formula  space group  theory  number of electrons in occupied 3d states per Ti atom  centroid of the occupied Ti 3d PDOS (E_F = 0) [eV]  number of electrons in occupied 3d states per Co atom  centroid of the occupied Co 3d PDOS (E_F = 0) [eV]  number of electrons in occupied 3d states per Zn atom  centroid of the occupied Zn 3d PDOS (E_F = 0) [eV]
Co3 Ti2 Zn1  P4/mmm  DFT-r2SCAN  3.0  -2.46  7.9  -2.40  10  -7.45